| Formula | Symmetry | System | Theory | Energy of defect formation with the Fermi level at the gap centre [eV] |
|---|---|---|---|---|
| ordered ZnSe₀.₈S₀.₂ | R3m | Tm_{Zn}, Wyckoff 3a (0, 0, 0), at the chemical potential limit that most favors the defect | r2SCAN with HSE06 band edges | 0.76 |